TASK on r2SCAN geometries run on AlP (F-43m) with Sn on 6.25% of the Al sites (1.5×10²¹ cm⁻³), periodic array of neutral dopants, at the undoped r2SCAN lattice, no spin-orbit coupling (remark: not checked against measurements) finished: number of delocalised electrons contributed per dopant = 1